| Crystal | Symmetry | Case | Theory | Remark | Result |
|---|---|---|---|---|---|
| CCOH(a) → CCO(a) + H(a) on RuAl(110)-Al/Ru | - | - | r2SCAN+rVV10//rev-vdW-DF2 | not checked against measurements; the slab's lower magnetic state isn't used | reaction energy (each species adsorbed separately) -0.80 eV |
| additional C atom in a-Ta$_{4}$N$_{5}$ | - | in one cell, at the most stable site, with nearby atoms Ta 2.11, Ta 2.18, Ta 2.22, Ta 2.24, Ta 2.26 Å away, without zero-point energy | r2SCAN | not checked against measurements; a cell of the glass isn't fully settled; a most stable site has a host atom moved to another place, and a lower one may have been missed; a learned potential made the glass | solution energy at the most stable site (per atom, from diamond) -0.57 eV |
| antiparallel bilayer of CdI2-type ZnBr2 on GaSe with its upper layer shifted 1/6 of the cell's long diagonal from AbbA AcB stacking | - | sites lettered from the bottom, anions in capitals, strained to a common lattice, AbbA BaC is at 1/3 | r2SCAN+rVV10 | not checked against measurements | energy relative to AbbA BaC stacking 36.39 meV per unit cell; interlayer spacing between the facing atomic planes 3.649 Å; electrostatic potential step (vacuum above minus below) 46.4 mV |
| 4H-carborundum | - | complex formed by a H interstitial and a Cl dopant on a C site (H$_{\mathrm{i}}$–Cl$_{\mathrm{C}}$), on the quasi-cubic site of C, net spin 1 μB at charge +1 and 0 μB at charge 0, in a metastable form at charge 0 | HSE06 | depends on the cell's size; such energies were too low in their lab check | vertical emission energy if radiative (electron capture at charge +1) 0.13 eV; vertical photoionization energy (electron release from charge 0) 0.93 eV; vertical emission energy if radiative (hole capture at charge 0) 2.21 eV; vertical photoionization energy (hole release from charge +1) 3.01 eV |
| amorphous In-Ga-Zn oxide (In:Ga:Zn = 4:2:3) | - | In atom (bonded to 5 O; 2.71 Å from the defect) at interstitial H (charge +1; as a hydroxyl; nearest metals In at 2.6 Å, In at 2.7 Å, In at 2.8 Å, In at 2.9 Å and Ga at 3.1 Å) | LAK on r2SCAN geometries | such values missed their lab check, which had only other elements; a learned potential made the glass | quadrupole coupling C_Q of ¹¹⁵In 211 MHz |
| reaction Ru(EtCp)(dmpd)* → Ru(cyclo[C(CH2CH3)CCHCHCH])(dmpd)* + H* on Ru(10-15) precovered with 5.9 O per nm² | - | 1.69 nm² cell, dmpd: 2,4-dimethylpentadienyl | harmonic transition-state theory on optB88-vdW//rev-vdW-DF2 | the same calculation in rev-vdW-DF2 missed its lab check on clean surfaces' barriers; the layer rearranges into a higher form than its reference, and a lower one may exist; the search may have missed a lower arrangement of the layer; may be too fast, as any rise to the separated fragments isn't counted | log10 of the forward rate constant in s⁻¹ (200 °C) 3.5; log10 of the forward rate constant in s⁻¹ (300 °C) 5.2; log10 of the forward rate constant in s⁻¹ (400 °C) 6.3; log10 of the reaction probability per collision from the gas (300 °C, if the layer doesn't block it) 0.0 |
| theta-aluminum(III) oxide | C2/m, No. 12 | complex formed by a missing O atom and a missing O atom (VO–VO), charge -1, spin 1/2, on the O site with 3 Al at a mean 1.83 Å and the O site with 3 Al at a mean 1.79 Å, about C1 symmetry, nucleus: O with 4 Al at 1.79 to 2.07 Å, 2.07 Å from the atom with the most spin | HSE06 | - | net p spin on the atom (in its PAW sphere) 0.019 electrons |
| amorphous indium gallium zinc oxide with an atomic ratio of In:Ga:Zn = 1:4:1 | - | O atom (bonded to 1 In and 2 Ga at 1.91 to 2.12 Å), defect-free, quenched sample 8 | r2SCAN with semicore states | such values missed their lab check; a learned potential made the glass | quadrupole coupling C_Q of ¹⁷O 3.62 MHz |